Task: estimate the revTPSS result for CdHgZn$_2$S$_4$ (Cm) (-0.75% uniaxial deformation along [010]).
Answer: calculated VBM–CBM gap 1.1 eV

Task: estimate the ωB97X result for InAl$_2$N$_3$ (I$\bar{4}$m2) (at a pressure of 5 GPa).
Answer: calculated VBM–CBM gap 8.3 eV

Task: estimate the DFT-LDA result for Sc2TiAlO (P4/mmm).
Answer: calculated VBM–CBM gap 0.0 eV

Q: What does HSE06 hybrid DFT give for InAl$_5$As$_3$Sb$_3$ (P3m1)?
A: The calculated VBM–CBM gap is 1.0 eV.

Task: estimate the r2SCAN+rVV10 result for strontium aluminum niobate (Sr$_2$AlNbO$_6$) (P4/mmm).
Answer: calculated VBM–CBM gap 0.8 eV

Q: What does OFR2 give for Ca2ZnSn (P4/mmm)?
A: The calculated VBM–CBM gap is 0.0 eV.

Task: estimate the HSEsol result for HfSnPtSe$_6$ (R3).
Answer: calculated VBM–CBM gap 1.3 eV

Q: What does BLYP give for Co$_2$FeSn (P4/mmm)?
A: The calculated VBM–CBM gap is 0.0 eV.

Task: estimate the HISS result for ZrNbMoN$_3$ (P6$_3$22).
Answer: calculated VBM–CBM gap 0.0 eV

Task: estimate the HSE06 hybrid DFT result for pyrite-type GeN2 (Pa-3) (at 20 GPa).
Answer: calculated VBM–CBM gap 4.6 eV

Task: estimate the WC result for sodium arsenide (Na$_3$As) (P6$_3$/mmc) (constrained to the Na$_3$Sb lattice).
Answer: calculated VBM–CBM gap 0.0 eV

Q: What does DD-r2SCANH give for LuInW2O8 (P-3m1) (remark: doubtful: the result may owe much to the strain of another method's geometry)?
A: The calculated VBM–CBM gap is 6.6 eV.

Task: estimate the SOGGA11-X result for ZnPb5Se6 (C2/m).
Answer: calculated VBM–CBM gap 2.7 eV

Q: What does HISS give for CaScCu$_2$Pb$_2$ (P$\bar{3}$m1) (biaxially strained by +1.5% in the (0001) plane)?
A: The calculated VBM–CBM gap is 0.0 eV.

Q: What does PBEsol+DMFT give for La2RhC (Immm)?
A: The calculated VBM–CBM gap is 0.0 eV.

Task: estimate the r2SCAN+D3(BJ) result for InGa$_3$TeSe$_2$S (Cm).
Answer: calculated VBM–CBM gap 1.2 eV

Task: estimate the r2SCAN+D3(BJ) result for LaH2I (P-3m1) (+1.8% shear strain between [11-20] and [0001]).
Answer: calculated VBM–CBM gap 2.5 eV

Task: estimate the GW (G₀W₀@r2SCAN) result for La$_3$Tl$_3$S$_3$Te$_2$Se (Cm).
Answer: calculated VBM–CBM gap 2.7 eV

Task: estimate the HSE06 hybrid DFT result for PtPd$_2$Cd (P4/mmm) (constrained to the PtPd$_2$In lattice).
Answer: calculated VBM–CBM gap 0.0 eV

Task: estimate the HSE06 hybrid DFT result for TaZnSi$_2$ (P4/mmm) (constrained to the TaZnAl$_2$ lattice).
Answer: calculated VBM–CBM gap 0.0 eV

Task: estimate the DFT (PBEsol) result for ferroelectric LiTaO3 (R3c) (+3% biaxial strain in the (0001) plane).
Answer: calculated VBM–CBM gap 3.6 eV
Experiment gives unstrained LiTaO3 (R3c) a band gap of 4.7 eV.

Q: What does DFT-LDA give for SnZr$_3$SSe$_7$ (P3m1) (remark: doubtful: the gap is so narrow that the bands may be crossed or inverted)?
A: The calculated VBM–CBM gap is 0.0 eV.

Q: What does DFT-LDA give for Ta$_5$Hg (P4/mmm) (constrained to the Zr$_5$Hg lattice)?
A: The calculated VBM–CBM gap is 0.0 eV.

Task: estimate the HSE06 hybrid DFT result for Hf$_4$GaP (I422).
Answer: calculated VBM–CBM gap 0.0 eV